DFT results

crystal, space group, case, method, remark, result, measured
TaCo2Ni, I-4m2, +3% shear strain between [100] and [001], HISS, -, density of states within about 0.2 eV of the Fermi energy 0.305 states/eV per atom; spin polarization P close to the Fermi level -24.34 %; largest atomic spin magnetic moment 2.206 μB, -
HgSSnTe, #10, -, r²SCAN, -, atomic volume 26.3 Å3/atom, -
BaCuInS3, #63, -, PET-OMAD-S (machine-learned potential), -, atomic volume 21.4 Å3/atom, -
beta-AgAlO2, -, +0.5% equibiaxial strain in (001), HSE, -, strong optical absorption onset E_onset at 10 μm⁻¹ 5.004 eV; R(589 nm) 9.327 %; optical constant n at 589 nm 1.879; imaginary part of the refractive index at 589 nm 0.000; optical constant n at 193 nm 2.098; imaginary part of the refractive index at 193 nm 0.487, -
Se2F, C2/m, -, vdW-DF3-opt1, -, atomic volume 19.1 Å3/atom, -
L12 Pt3Ti, -, under uniaxial strain of -2% in the [110] direction, r²SCAN, -, calculated density 17.54 g/cc; ⟨dNN⟩ 2.720 Å; minimum distance from Pt to its nearest neighbors 2.720 Å; maximum distance from Pt to its first-shell neighbors 2.781 Å; mean lateral strain ε_lat 0.586 %, -
BNH5Br, Cmc21, on the lattice of BNH5Cl, HSE06+D3, -, calculated Eg (direct) 6.766 eV; median of the optical transition energies 11.08 eV, -
C9H7P3, #2, "ε_biax = +2% in the (001) plane, all other strains zero", HSE06+D3, -, calculated band gap 1.96 eV, -
Ge5SnV3, #5, -, MACE-MPA-0 (machine-learned potential), -, atomic volume 15.4 Å3/atom, -
NbTe, #194, -, r²SCAN, doubtful: it includes the strain energy of another functional's geometry, formation energy -0.16 eV per atom, -
ordered chalcopyrite P2SnZn, -, +1% equibiaxial strain in (110), LDA, -, calculated Eg (direct) 0.519 eV, "P2SnZn (chalcopyrite, I-42d): band gap = 1.45 eV (300 K, direct, undoped)"
LiMgRbSe2, #119, -, SevenNet-0 (machine-learned potential), -, elastic constant C44 4.93 GPa; νH 0.293; polycrystalline P-wave velocity 3.134 km s⁻¹; polycrystalline transverse sound velocity 1.696 km s⁻¹; Debye temperature from elastic constants 187.7 K, -
CoMgO2, #47, -, r²SCAN, -, net magnetization 0.00 μB per atom, -
CsS2Sc, #166, -, HSE, -, unit-cell parameter a 3.882 Å; c-axis lattice parameter 23.79 Å; calculated density 3.881 g/cc; ⟨dNN⟩ 2.829 Å, -
TlScF6, R-3, -, RPA@r²SCAN, doubtful: it includes the strain energy of another functional's geometry, formation energy -2.99 eV per atom, -
AgHfTi, #107, -, r²SCAN, -, Debye temperature from elastic constants 294.9 K, -